Computed values

crystal, space group, method, result
double perovskite Cs2KAgF6, -, r2SCAN+rVV10, largest site-resolved magnetic moment 0.97 Bohr magnetons; magnetic polarization J 0.00 T; energy gain of the FM state over the most stable alternative spin configuration -3 meV per magnetic atom
Ga2 Mg1 Te4, I-4, HSEsol, ΔH_f -0.58 eV/atom
Ca4Cd2AsP3, Cm, r2SCAN, ΔH_f -1.10 eV/atom
Al3 Nd2 Ru1, R-3m, PBE, V/N 20.4 Å3/atom